When beta-Si3N4 (at 1.5 GPa) is calculated with GFN1-xTB (tight binding), the enthalpy relative to the P31c structure is -38.46 meV/atom.